Calculated properties

| compound | system | functional | remark | result |
|---|---|---|---|---|
| CC(O)CC(C)O on Mo(321) | - | rev-vdW-DF2 | - | minimum adsorbate–surface C–Mo distance 1.96 Å; minimum adsorbate–surface O–Mo distance 2.13 Å; length of the longest C-C bond within the adsorbed species 1.46 Å; max. C-O bond length (adsorbate) 1.40 Å |
| HCOOH/β-Mo2N(001) (clean surface) | coverage 0.69 per nm², intact | rev-vdW-DF2 | the surface is metastable, as it has a lower form | shortest C-Mo bond length between adsorbate and surface 2.26 Å |